First-principles data

VMn$_{2}$ intermetallic in I4/mmm / PBEsol / average volume per atom 11 Å^3/atom
TaFe$_{2}$Pt intermetallic in P4/mmm / PET-OMat-S (machine-learned potential) / average volume per atom 14 Å^3/atom
BaAu$_{2}$AlGa intermetallic in Pmm2, superlattice, 1/1 stacking / MACE-MPA-0 (machine-learned potential) / average volume per atom 23 Å^3/atom
Sc$_{4}$AuCuAgCd in R$\bar{3}$m, superlattice, 2/2 stacking / r2SCAN+D3(BJ) / average volume per atom 19 Å^3/atom